Computed values

Q: What does DFT-PBE give for rhombohedral CrF4Sn (R3, no. 146)?
A: The density is 4.00 g cm⁻³, the E_compound − E_competing phases is 151 meV per atom and the cohesive energy is 4.17 eV atom⁻¹.

Q: What does DFT-PBE give for tetragonal AgF4Na (I4/mcm, no. 140)?
A: The density is 3.97 g cm⁻³, the E_compound − E_competing phases is -123 meV per atom and the cohesive energy is 3.08 eV atom⁻¹.
In experiments on AgF4Na (I4/mcm), the density is 4.23 g/cm³ (KBrF4 type, powder, X-ray density).

Q: What does DFT (r2SCAN) give for BaZnO2 (I-42d)?
A: The density is 6.19 g cm⁻³, the E_compound − E_competing phases is 92 meV per atom and the cohesive energy is 4.47 eV atom⁻¹.

Q: What does DFT (r2SCAN) give for hexagonal FeKP (P6_3/mmc, no. 194)?
A: The density is 2.86 g cm⁻³, the E_compound − E_competing phases is 157 meV per atom and the cohesive energy is 3.25 eV atom⁻¹.

Task: estimate the DFT (r2SCAN) result for orthorhombic AsFeSb (Pmn2_1, no. 31).
Answer: density 7.61 g cm⁻³, E_compound − E_competing phases 62 meV per atom, cohesive energy 3.37 eV atom⁻¹ and electronic density of states at the Fermi level N(EF) 0.29 per eV per atom

Task: estimate the r²SCAN+U result for rhombohedral AgF6Ta (R-3, no. 148).
Answer: density 5.17 g cm⁻³

Q: What does r²SCAN+rVV10 give for BaBeSi2Te6 (P1)?
A: The density is 5.11 g cm⁻³, the E_compound − E_competing phases is 30 meV per atom and the cohesive energy is 3.63 eV atom⁻¹.

Task: estimate the r²SCAN+rVV10 result for BaSrI4 (Pm).
Answer: density 5.17 g cm⁻³, E_compound − E_competing phases 8 meV per atom and cohesive energy 3.68 eV atom⁻¹

Q: What does r²SCAN+rVV10 give for tetragonal LiNa5Sb2 (P4/nmm, no. 129)?
A: The density is 3.14 g cm⁻³, the E_compound − E_competing phases is 19 meV per atom and the cohesive energy is 2.18 eV atom⁻¹.

Task: estimate the r²SCAN+U+rVV10 result for rhombohedral Cl6KVW (R3, no. 146).
Answer: density 3.28 g cm⁻³ and E_compound − E_competing phases 19 meV per atom

Task: estimate the r²SCAN+U result for orthorhombic Na3NiO4 (Pmn2_1, no. 31).
Answer: density 3.21 g cm⁻³ and E_compound − E_competing phases 193 meV per atom

Task: estimate the r²SCAN+rVV10 result for orthorhombic BrCl2CsSr (Cmcm, no. 63).
Answer: density 3.58 g cm⁻³, E_compound − E_competing phases 41 meV per atom and cohesive energy 3.91 eV atom⁻¹

Q: What does r²SCAN+U give for hexagonal CoF6LiRb2 (P6_3mc, no. 186)?
A: The density is 4.14 g cm⁻³ and the E_compound − E_competing phases is 11 meV per atom.

Q: What does LAK give for cubic CaLiP (F-43m, no. 216)?
A: The density is 2.26 g cm⁻³ and the E_compound − E_competing phases is 244 meV per atom.

Task: estimate the DFT (r2SCAN) result for Cu4Au3 (R-3m).
Answer: density 13.72 g cm⁻³, E_compound − E_competing phases 147 meV per atom, cohesive energy 3.60 eV atom⁻¹ and electronic density of states at the Fermi level N(EF) 0.30 per eV per atom

Q: What does DFT (r2SCAN) give for triclinic Br7Cr3K4O6 (P-1, no. 2)?
A: The density is 3.11 g cm⁻³, the E_compound − E_competing phases is 137 meV per atom and the cohesive energy is 3.67 eV atom⁻¹.